Calculated properties

According to LDA on r²SCAN+rVV10 geometries, an M-phase (P21/c) Hf0.5Zr0.5O2 (101) film with 8 layers of metal ions and vacuum on both sides (Hf and Zr in alternate planes, with 3 H2O taken up on each face per 41 Å² cell) (remark: the same calculation in r2SCAN+rVV10 missed its lab check) has a surface energy σ (mean of both faces, relative to the crystal and free H2O at 0 K) of -0.22 J/m2 and an adsorption energy per H2O relative to the bare film (negative if favorable) of -1.832 eV.
At the one-shot HSE06 on r²SCAN+rVV10 orbitals and geometries level, a free-standing HfO2 slab (parent phase: polar orthorhombic Pca21, orientation: (111), cation layers: 10) (polar axis c, with 4 H2O taken up on each face and 1 × (H⁺ taken off on the positive face and H⁺ added on the negative face) per 45 Å² cell) (remark: not checked against measurements) shows a surface energy σ (mean of both faces, relative to the crystal and free H2O at 0 K) of -0.20 J/m2, an E_rel w.r.t. monoclinic P21/c bulk and H2O(g) at 0 K of 44.1 meV per cation, a polymorph energy of the bulk from which the slab was cut, measured from the monoclinic (P21/c) bulk of 71.9 meV per cation and a ΔE per cell for H2O uptake by the bare film (ΔE < 0 is favorable) of -9.612 eV.
At the LDA on r²SCAN+rVV10 geometries level, a free-standing rutile (P42/mnm) GeO2(101) slab with 10 cation layers (bare) (remark: not checked against measurements) shows a surface energy σ (mean of both faces) of 1.94 J/m2, an energy difference ΔE relative to the bulk tetragonal rutile (P42/mnm) phase of 280.7 meV per cation and a magnitude of the vacuum-level step across the film of 0.01 eV.
At the LDA on r²SCAN+rVV10 geometries level, a freestanding (100) film of cubic-phase CeO2 (fluorite, space group Fm-3m) with a thickness of 6 cation layers (with 1 HF taken up on each face per 29 Å² cell) (remark: not checked against measurements) shows a surface energy σ (mean of both faces, relative to the crystal and free HF at 0 K) of 0.52 J/m2, a relative energy with respect to bulk fluorite (Fm-3m) and gas-phase HF at 0 K of 158.5 meV per cation and an adsorption energy per HF relative to the bare film (negative if favorable) of -2.565 eV.
According to DFT (PBEsol), a (430) slab of Rh [Fm-3m, cubic] (unreconstructed, vicinal to (110)) (remark: not checked against measurements) has a surface energy σ of 2.98 J/m2.
According to r²SCAN on r²SCAN+rVV10 geometries, a free-standing rutile (P42/mnm) TiO2(100) slab with 6 cation layers (2×2 cell, with 5 HF taken up on each face per 54 Å² cell) (remark: not checked against measurements) has a surface energy σ (mean of both faces, relative to the crystal and free HF at 0 K) of -0.94 J/m2 and an adsorption energy per HF relative to the bare film (negative if favorable) of -1.257 eV.
At the RPBE on rescaled PBEsol geometries level, the (375) surface of TiN [Fm-3m] (unreconstructed, vicinal to Ti-ended (111), lowest-energy edge termination in PBEsol at midway chemical potentials, whose least coordinated atom is Ti with 3 neighbours, with 1 more N atom per period than the crystal and its terraces would have) (remark: not checked against measurements) shows a surface energy σ (chemical potentials midway between the pure elements' limits) of 2.62 J/m2.
At the r²SCAN on r²SCAN+rVV10 geometries level, an unsupported 6-cation-layer ZrO2 (001) slab cleaved from the antipolar Pbca phase (indexed on a 10.1 × 5.3 × 5.1 Å cell, with 2 HF taken up on each face per 53 Å² cell) (remark: not checked against measurements) shows a surface energy σ (mean of both faces, relative to the crystal and free HF at 0 K) of 0.11 J/m2, an E_rel w.r.t. monoclinic P21/c bulk and HF(g) at 0 K of 71.2 meV per cation and a polymorph energy of the bulk from which the slab was cut, measured from the monoclinic (P21/c) bulk of 39.8 meV per cation.
According to LDA on r²SCAN+rVV10 geometries, a free-standing wurtzite (P6_3mc) ZnO(0001) slab with 10 cation layers (2×2 cell, with 2 × (OH⁻ added on the positive face and H⁺ added on the negative face) per 36 Å² cell) (remark: not checked against measurements) has a surface energy σ (mean of both faces, relative to the crystal and free H2O at 0 K) of 0.49 J/m2, a total energy referenced to the bulk P63mc wurtzite crystal and isolated H2O molecules (T = 0 K) of 55.6 meV per cation and a total-energy change per pair of compensating surface charges, relative to the bare film, with H2O consumed (negative if favored) of -3.096 eV.
According to LDA on r²SCAN+rVV10 geometries, free-standing α-Ga2O3 in the corundum structure (R-3c, (10-10) slab, thickness = 10 cation layers) (indexed on a 5.0 × 5.0 × 13.4 Å cell, with 3 H2O taken up on each face per 67 Å² cell) (remark: the same calculation in r2SCAN+rVV10 missed its lab check) has a surface energy σ (mean of both faces, relative to the crystal and free H2O at 0 K) of 0.38 J/m2 and an adsorption energy per H2O relative to the bare film (negative if favorable) of -2.061 eV.
At the LDA on r²SCAN+rVV10 geometries level, a free-standing (10-10) film of 4 cation layers cut from hexagonal (P-3m1) La2O3 (indexed on a 3.9 × 3.9 × 6.1 Å cell, 2×1 cell, with 5 H2O taken up on each face per 48 Å² cell) (remark: the same calculation in r2SCAN+rVV10 missed its lab check) shows a surface energy σ (mean of both faces, relative to the crystal and free H2O at 0 K) of -1.39 J/m2.
According to LDA on rescaled PBEsol geometries, a (112) slab of Co [Fm-3m, cubic] (unreconstructed, vicinal to (111)) (remark: not checked against measurements) has a surface energy σ of 3.15 J/m2. In experiments on Co (Fm-3m), the mean surface energy is 2.282 J/m² (high temperature, near melting point).